Ga3Al4P6Sb [R3m] was studied in PET-MAD-S 1.6 (machine-learned potential), where its cell volume per atom equals 21.5 Å3/atom. Within SOGGA, CoPd3 [P4/mmm] ((001) biaxial strain, ε = +2%) is found to have a calculated band gap E_g of 0.00 eV. Within LDA, Ga2B2AsPSb2 [C2] (remark: doubtful: the gap is so narrow that the bands may be inverted) is found to have a m_e* of 0.26 m₀. Within GFN1-xTB (tight binding), skippenite (Bi2Se2Te) (+2.4% shear deformation between [1-100] and [11-20]) is found to have an energy relative to the unstrained structure of 0.910 meV atom⁻¹ and a shear stress of 0.455 GPa. Ba2CrSbO6 [Fm-3m] ((111) biaxial strain, ε = +0.75%) was studied in HSE06, where its maximum spin magnetic moment on a single atom equals 2.631 μ_B, its energy relative to the unstrained structure equals 1.626 meV atom⁻¹ and its direction-averaged in-plane stress σ_ip (positive for tension) equals 2.642 GPa. Within PET-OMAD-S (machine-learned potential), Cd4SnSe3Te2 [R3m] (on the lattice of Pb4SnSe3Te2) (remark: doubtful: a control may not isolate what it is meant to, or may not be quite as described; without LO-TO splitting) is found to have a highest-frequency Γ mode without LO–TO splitting of 142 cm⁻¹. Within PET-OMAD-S (machine-learned potential), Ag2PbSiS2Se2 [Fmm2] (remark: without LO-TO splitting) is found to have a highest-frequency Γ mode without LO–TO splitting of 489 cm⁻¹. Within LC-ωPBE, AlB2P2As [Imm2] ((100) biaxial strain, ε = +0.5%) is found to have a calculated lowest direct bandgap of 6.060 eV. Within r2SCAN+D3(BJ), ordered Si0.25Ge0.75S [Cm] is found to have a bulk elastic modulus of 29 GPa. D019 MoCo3 was studied in HISS, where its DOS near E_F (about ±0.4 eV) equals 0.415 states/eV per atom, its degree of spin polarisation around E_F equals 0.83 % and its maximum spin magnetic moment on a single atom equals 2.281 μ_B. Within MACE-MPA-0 (machine-learned potential), Zn3Ge3P3Sb2As [Cm] is found to have a cell volume per atom of 24.0 Å3/atom. Within HSE12s+SOC, La2Ga2O2Se3S [Pmc21] is found to have a m_e* of 0.50 m₀. Within LDA, In3GaAlP5 [Cm] is found to have an E_form of -0.33 eV/atom. Within PBEsol, Si4GeSn3 [Pmm2] is found to have an E_form of 0.12 eV/atom. Ba3MgO [Pm-3m] (+2% biaxial strain parallel to (001), zero out-of-plane strain) was studied in r2SCAN, where its average nearest-neighbor distance ⟨d_NN⟩ equals 3.059 Å, its shortest Ba–neighbor distance in the first coordination shell equals 2.797 Å and its longest Ba–neighbour distance in the first coordination sphere equals 2.853 Å. CaAu2Si2 [I4/mmm] was studied in HSE06, where its DOS near E_F (about ±0.2 eV) equals 0.242 states/eV per atom. BaCu2HfS4 [I222] was studied in r2SCAN, where its volumetric mass density equals 4.927 g cm⁻³, its average nearest-neighbor distance ⟨d_NN⟩ equals 2.347 Å, its a-axis length equals 6.150 Å, its lattice parameter b equals 7.517 Å, its lattice constant c equals 8.328 Å and its mean distance between the sulfur site and the 2 closest atoms equals 2.292 Å. Ta2Si3C5 [P3m1] was studied in MS-B86bl, where its DOS near E_F (about ±0.2 eV) equals 0.296 states/eV per atom. Ta2GeC [R3m] was studied in PET-OMat-S (machine-learned potential), where its lowest optical phonon frequency at Γ (imaginary shown as negative) equals 127.2 cm⁻¹. Within PBEsol, TaWSi2As2 [P4mm] is found to have a stiffness matrix element C33 of 364.1 GPa, a stiffness matrix element C44 of 122.0 GPa, a directionally averaged bare plasma frequency of 3.427 eV, an in-plane Drude plasma frequency of 3.618 eV, an ω_p ∥ c of 3.009 eV and a ρ_0λ averaged over transport directions of 21.35 10⁻¹⁶ Ω m². Within r2SCAN, ZnS [P63mc] (at 5 GPa) is found to have an a-axis length of 3.739 Å, a lattice constant c of 42.78 Å, a volumetric mass density of 4.373 g cm⁻³, an average nearest-neighbor distance ⟨d_NN⟩ of 2.290 Å, a shortest S–neighbor distance in the first coordination shell of 2.289 Å and a longest S–neighbour distance in the first coordination sphere of 2.294 Å. In the lab, ZnS (phase not stated) at ambient pressure shows a density of 4.079 g/cm³ (300 K). Within LDA, SiS2F5 [C2/m] is found to have a DOS near E_F (about ±0.2 eV) of 0.162 states/eV per atom. SrAgCuSi2 [I-4m2] was studied in r2SCAN+SOC, where its E_form equals -0.31 eV/atom. In2Ga4N3Sb3 [P3m1] was studied in LDA, where its calculated band gap E_g equals 0.00 eV.